Computed values

crystal  space group  functional  T$_c$ assuming an effective Coulomb repulsion μ* of 0.10 [K]  T$_c$ assuming an effective Coulomb repulsion μ* of 0.16 [K]
A15 Mo$_3$Ge  -  DFT-r2SCAN  2.3  0.57
tetragonal HfRh$_4$Zn$_2$Al  P4/mmm, #123  PBEsol + spin-orbit coupling  0.00  0.00
FeSi-type PtGa  -  PBEsol + spin-orbit coupling  0.00  0.00
cubic Li$_2$MgIn  Fm-3m, #225  DFT-r2SCAN  0.43  0.00
tetragonal Y$_4$ZnS$_3$  I4/mmm, #139  DFT-r2SCAN  0.00  0.00
B2 YMg  -  DFT-r2SCAN  0.45  0.00
ZrSb  P213  DFT-r2SCAN  0.00  0.00
orthorhombic Rh$_2$Sb  Pnma, #62  DFT-r2SCAN  0.26  0.00
D022-TiGa3  I4/mmm  DFT-r2SCAN  0.00  0.00
hexagonal Sc$_3$Cu$_3$GeSi$_2$  P-62m, #189  DFT-r2SCAN  0.00  0.00
cubic Pt$_7$Cu  Fm-3m, #225  DFT-r2SCAN  1.0  0.24
hexagonal Mg$_2$Tl  P-62m, #189  DFT-r2SCAN  1.3  0.43
hexagonal HfCuSn  P6$_3$mc, #186  DFT-r2SCAN  0.00  0.00
monoclinic Zr$_6$N$_5$  C2/m, #12  DFT-r2SCAN  6.5  2.6
monoclinic Sr$_2$Mg$_3$Zn$_2$  C2/m, #12  DFT-r2SCAN  0.97  0.22
hexagonal Hf$_2$GaN  P6$_3$/mmc, #194  PBEsol + spin-orbit coupling  0.34  0.00